## threefold-coordinated N with a dangling bond (bonded to three Ga) near the Al2SiO5/GaN(0001) interface, 1.0 Å into the GaN from interface 2, the N face, (000-1), of GaN against Al2SiO5, total charge 0, reaction: N-H + H′2 → N-H′ + HH′
HISS results
remark: one path at one site in one model; not checked against measurements
initial-state energy relative to the isolated neutral passivated site and gas-phase H2: 0.14 eV
energy of the transition state with respect to a lone neutral passivated site and a free H2 molecule: 2.52 eV
final-state energy minus the summed energies of the separate neutral passivated site and gas-phase H2 molecule: 0.14 eV

## undercoordinated Si atom with one dangling bond and one bond each to Ge, O and Si in the vicinity of the interface of SiO2 with strained Si0.5Ge0.5(001) lattice-matched to Si, 0.7 Å into the Si0.5Ge0.5 from interface 2, total charge 0, reaction: Si-H + H′2 → Si-H′ + HH′
r²SCAN results
remark: one path at one site in one model; the reactants have a lower arrangement; the same calculation in HSE06 missed its lab check
initial-state energy relative to the isolated neutral passivated site and gas-phase H2: 0.66 eV

## DB_In (back bonds to 2 P + 1 O) near the Al2O3/InP interface on the In-terminated (001) face of InP, 0.4 Å into the InP from interface 2, the lower cation-terminated (001) face of InP against Al2O3, total charge 0, reaction: In-H + H′2 → In-H′ + HH′
RPBE results
remark: one path at one site in one model; not checked against measurements
initial-state energy relative to the isolated neutral passivated site and gas-phase H2: 0.39 eV
energy of the transition state with respect to a lone neutral passivated site and a free H2 molecule: 1.03 eV